Simulation summary

formula  space group  case  method  remark  result
SbNiO3  R3, rhombohedral  neutral Sb antisite on the Ni site (site 1 of 2), 40-atom cell  r2SCAN  -  net spin magnetization integrated over the cell 1 μB; maximum atom-resolved spin moment 1.579 μB
cadmium magnesium zinc selenide CdMg3Zn2Se6  P3m1, trigonal  -  vdW-DF-cx  -  conduction-band effective mass 0.14 m0
ordered MoSSe0.5Te0.5  P3m1, trigonal  -  PBE+D3(BJ)  -  computed largest gap near EF 0.284 eV; computed electronic gap between occupied and empty levels 0.284 eV
hafnium germanate  C2/c, monoclinic  Sb-on-Hf substitution, 1 in 4  B3LYP  doubtful  net spin magnetization integrated over the cell 0.500 μB; maximum atom-resolved spin moment 0.145 μB